Calculated properties

Calculations on NiAs-type MgTe with HSEsol yield a magnetic moment per atom of 0.0 μB/atom.
Calculations on PbK$_8$ in R$\bar{3}$ with r²SCAN yield a magnetic moment per atom of 0.0 μB/atom.